[r2SCAN shifted to the HSE06 gap] Ba5Nb2O10 [Cmc21]: refractive index at long wavelengths = 2.00, electronic permittivity = 4.01, refractive index at 589 nm = 2.05, birefringence at long wavelengths = 0.021, birefringence at 589 nm = 0.023, Abbe number = 31
[r2SCAN+rVV10 shifted to the HSE06 gap] FrCuPuS₃ [Cmcm, No. 63]: refractive index at long wavelengths = 2.61, electronic permittivity = 6.79, refractive index at 589 nm = 3.42, birefringence at long wavelengths = 0.635, birefringence at 589 nm = 1.957, onset of direct absorption at 1 per μm = 1.72 eV
[r2SCAN+rVV10 shifted to the HSE06 gap] C₁₄H₁₃N₃O₄S [P-1, No. 2]: refractive index at long wavelengths = 1.87, electronic permittivity = 3.48, refractive index at 589 nm = 1.97, birefringence at long wavelengths = 0.252, birefringence at 589 nm = 0.374, Abbe number = 8.4
[r2SCAN shifted to the HSE06 gap] La₂MgSiO₆ [R-3, No. 148]: refractive index at long wavelengths = 2.01, electronic permittivity = 4.06, refractive index at 589 nm = 2.05, birefringence at long wavelengths = 0.016, birefringence at 589 nm = 0.017, Abbe number = 45
[r2SCAN+rVV10 shifted to the HSE06 gap] C₆H₁₅NO₄ [P-3, No. 147]: refractive index at long wavelengths = 1.58, electronic permittivity = 2.51, refractive index at 589 nm = 1.60, birefringence at long wavelengths = 0.008, birefringence at 589 nm = 0.008, Abbe number = 79
[r2SCAN+rVV10 shifted to the HSE06 gap] C12H17IO3 [P21]: refractive index at long wavelengths = 1.67, electronic permittivity = 2.79, refractive index at 589 nm = 1.70, birefringence at long wavelengths = 0.129, birefringence at 589 nm = 0.143, Abbe number = 38
[r2SCAN+rVV10 shifted to the HSE06 gap] C₁₅H₁₄FeO₄ [Cc, No. 9]: refractive index at long wavelengths = 1.75, electronic permittivity = 3.05, refractive index at 589 nm = 1.78, birefringence at long wavelengths = 0.042, birefringence at 589 nm = 0.061, Abbe number = 34
[r2SCAN+rVV10 shifted to the HSE06 gap] Pb₂MgBr₆ [C2/m, No. 12]: refractive index at long wavelengths = 2.19, electronic permittivity = 4.78, refractive index at 589 nm = 2.28, birefringence at long wavelengths = 0.040, birefringence at 589 nm = 0.047, Abbe number = 17
[r2SCAN+U shifted to the HSE06 gap] MnPtSbO6 [Pc]: refractive index at long wavelengths = 2.54, electronic permittivity = 6.43, refractive index at 589 nm = 3.07, birefringence at long wavelengths = 0.142, birefringence at 589 nm = 0.491, onset of direct absorption at 1 per μm = 1.96 eV
[r2SCAN+rVV10 shifted to the HSE06 gap] CaGeI₄ [C2/m, No. 12]: refractive index at long wavelengths = 2.34, electronic permittivity = 5.47, refractive index at 589 nm = 2.51, birefringence at long wavelengths = 0.083, birefringence at 589 nm = 0.122, Abbe number = 10
[r2SCAN shifted to the HSE06 gap] BaSrAl₄O₈ [P-31m, No. 162]: refractive index at long wavelengths = 1.68, electronic permittivity = 2.82, refractive index at 589 nm = 1.70, birefringence at long wavelengths = 0.004, birefringence at 589 nm = 0.004, Abbe number = 58
[r2SCAN+U shifted to the HSE06 gap] Fe(NH₃)₂PO₄ [P2₁/c, No. 14]: refractive index at long wavelengths = 1.70, electronic permittivity = 2.90, refractive index at 589 nm = 1.74, birefringence at long wavelengths = 0.038, birefringence at 589 nm = 0.052, Abbe number = 25
[r2SCAN shifted to the HSE06 gap] NbVIr₂Sn₂ [Pm, No. 6]: refractive index at long wavelengths = 4.39, electronic permittivity = 19.3, refractive index at 589 nm = 7.34, birefringence at long wavelengths = 0.021, birefringence at 589 nm = 0.339, onset of direct absorption at 1 per μm = 1.77 eV
[r2SCAN+rVV10 shifted to the HSE06 gap] lithium tartrate (C₄H₄Li₂O₆) [Cc, No. 9]: refractive index at long wavelengths = 1.58, electronic permittivity = 2.50, refractive index at 589 nm = 1.60, birefringence at long wavelengths = 0.118, birefringence at 589 nm = 0.123, Abbe number = 61
[r2SCAN+rVV10 shifted to the HSE06 gap] Cs₂GeB₄S₉ [C2, No. 5]: refractive index at long wavelengths = 2.06, electronic permittivity = 4.26, refractive index at 589 nm = 2.14, birefringence at long wavelengths = 0.102, birefringence at 589 nm = 0.113, Abbe number = 19
[r2SCAN+rVV10 shifted to the HSE06 gap] TlBeGaCl₄ [P2₁/m, No. 11]: refractive index at long wavelengths = 2.00, electronic permittivity = 3.99, refractive index at 589 nm = 2.06, birefringence at long wavelengths = 0.047, birefringence at 589 nm = 0.049, Abbe number = 22